Computed values

formula  symmetry  case  theory  remark  result
MgSnGe2O6  R3  Bi substituting for Ge (site 2 of 2), 1 in 8  HLE16  doubtful  net spin moment of the cell 0.993 μB
potassium plumbate (K2PbO3)  Cmc2_1, #36  N_O (next to 2 Pb), 1/18 substitution  LDA  -  net spin moment of the cell 1 μB; largest spin moment on one atom 0.806 μB
La3SiN3O2  Fmm2  F substituting for O (14-fold site), 1 in 8  PBEsol  doubtful  net spin moment of the cell 0.287 μB; largest spin moment on one atom 0.018 μB
HfSnO4  I-4m2, #119  Vac_Hf^{0}, periodic cell with 30 atoms  LDA  -  net spin moment of the cell 4 μB; largest spin moment on one atom 0.410 μB
Cs2AgCl3  Pnma  neutral Cl vacancy (site 1 of 3), 48-atom cell  r2SCAN  -  net spin moment of the cell 1 μB; largest spin moment on one atom 0.216 μB
MgTl2SiSe4  I-42m  Bi substituting for Se, 1 in 16  HLE17  -  net spin moment of the cell 0.998 μB; largest spin moment on one atom 0.361 μB
Ga6NP5  P3m1, #156  Vac_P^{0} (site 3 of 5), periodic cell with 48 atoms  PBEsol  doubtful: the moment doesn't fit the electron count, so bands are partly filled on this k-mesh  net spin moment of the cell 0.778 μB; largest spin moment on one atom 0.045 μB
Al6As5Sb  C222, #21  Vac_As^{0} (site 2 of 3), periodic cell with 24 atoms  HSE06  doubtful  net spin moment of the cell 0.251 μB; largest spin moment on one atom 0.022 μB
Se2F  P1, #1  Cl_Se (site 4 of 4), 12.5% Cl substitution  r2SCAN+D3(BJ)  doubtful  net spin moment of the cell 0.500 μB; largest spin moment on one atom 0.105 μB
cubic STO  Pm-3m, #221  Rh_Sr, 1/8 substitution  r2SCAN  doubtful: the cell's symmetry or starting geometry may have kept it from a lower structure  net spin moment of the cell 3 μB; largest spin moment on one atom 2.449 μB
K3VO8  I-42m  W substituting for V, 1 in 4  PBEsol+U  -  net spin moment of the cell 0.999 μB; largest spin moment on one atom 0.980 μB
Na2Li2RuO4  C2/m, #12  Hg_Li, 1/6 substitution  r2SCAN  not the ground state  net spin moment of the cell 7 μB; largest spin moment on one atom 1.393 μB